Simulation summary

Q: What does rev-vdW-DF2 give for PO_ads on iridium (111)?
A: The shortest interfacial P–Ir bond, adsorbate P to surface Ir is 2.29 Å and the r(O–P) within the adsorbate is 1.48 Å.

Task: estimate the rev-vdW-DF2 result for PF2(ads) on IrAl(110) with Al/Ir termination.
Answer: shortest interfacial P–Ir bond, adsorbate P to surface Ir 2.25 Å, shortest interfacial P–Al bond, adsorbate P to surface Al 2.88 Å and r(F–P) within the adsorbate 1.60 Å